Computed values

1. thortveitite-type lutetium disilicate: vdW-DF heat of formation -3.30 eV atom⁻¹
2. HfRuI₆ (#162): SCAN (remark: doubtful: it includes the strain energy of another functional's geometry) heat of formation -0.86 eV atom⁻¹
3. TaTi₂Ni₆Al₃ (#71): HSE heat of formation -0.58 eV atom⁻¹
4. Sc₃RuGaAl₂Ge₂ (#38): rSCAN (remark: doubtful: it includes the strain energy of another functional's geometry) heat of formation -0.84 eV atom⁻¹
5. Rb₂SrCd₂O₄ (#12): HSE (remark: doubtful: it includes the strain energy of another functional's geometry) heat of formation -1.46 eV atom⁻¹
6. In6PAs5 (C222): AM05 (remark: doubtful: it includes the strain energy of another functional's geometry) heat of formation -0.21 eV atom⁻¹
7. K₂PdF₃Br (#38): OFR2 heat of formation -1.98 eV atom⁻¹
8. Rh₄ZnGe₂ (#123): LDA (remark: doubtful: it includes the strain energy of another functional's geometry) heat of formation -0.49 eV atom⁻¹